Computed values

- HgAg₂SiTe₄ (001) in I-42m, no. 121: the study of adsorption in HSE06 (starting from r2SCAN+rVV10's structures) adsorption energy of O by HSE06 0.95 eV, adsorption energy of S by HSE06 1.03 eV, adsorption energy of O less that of S by HSE06 -0.09 eV
- Tl2Cd5Se8 in I-4m2: r2SCAN+rVV10 shear modulus 14 GPa, Young's modulus 38 GPa
- Al₂C₃N₆ in R-3c, no. 167: DD-RSH-CAM calculated excess of the least direct gap over the band gap by DD-RSH-CAM 0.02 eV
- ZnPdZr₆ in I4/mmm, no. 139: r2SCAN shear modulus 44 GPa, Young's modulus 117 GPa
- Pd23CuSb12Te12 in R3: r2SCAN volume 21 Å³ per atom
- SnPa₂Sb₃ in P-4m2, no. 115: r2SCAN, from the Fermi surface mean plasma frequency 3.00 eV
- Na2PtH2F8 in C2/m: r2SCAN bulk modulus 34 GPa
- AlZr₂ in I4/mcm, no. 140: r2SCAN bulk modulus 104 GPa